- ScF3 (scandium(III) fluoride) in R-3c: rev-vdW-DF2 (remark: has imaginary modes) highest phonon frequency, without LO-TO splitting 646 cm-1, zero-point energy 0.050 eV/atom, vibrational entropy at 298 K per mole of formula units 102.0 J/(mol K)
- beta-platinic oxide: rev-vdW-DF2 highest phonon frequency, without LO-TO splitting 691 cm-1, zero-point energy 0.076 eV/atom, vibrational entropy at 298 K per mole of formula units 49.8 J/(mol K)